First-principles data

CaZrGeO5 in P-1, Li on Ca's site | r2SCAN with HSE06 band edges (remark: further charges may be stable) | PL FWHM (300 K, electron capture, initial charge 0) 0.77 eV